DFT results

1. FePd15Cu4 (P4/mmm, tetragonal): r2SCAN meta-GGA density of states at the Fermi level 0.97 per eV per atom
2. Ca2Pt3AuGa4 (P-4m2, tetragonal): r2SCAN meta-GGA density of states at the Fermi level 0.47 per eV per atom
3. ordered Zr0.5Ti0.5In (P4/mmm, tetragonal): r2SCAN meta-GGA density of states at the Fermi level 0.62 per eV per atom
4. Pd9InGa2 (P4/mmm): r2SCAN meta-GGA density of states at the Fermi level 0.78 per eV per atom
5. Hg2NbBr5 (I4mm, tetragonal): r²SCAN+rVV10 density of states at the Fermi level 0.22 per eV per atom
6. LiMnNiGe (F-43m): r2SCAN meta-GGA density of states at the Fermi level 0.17 per eV per atom
7. LaMgBi2 (P4/nmm, tetragonal): r²SCAN+rVV10 density of states at the Fermi level 0.36 per eV per atom
8. TiCo2Ni6 (C2/m, monoclinic): r2SCAN meta-GGA density of states at the Fermi level 0.99 per eV per atom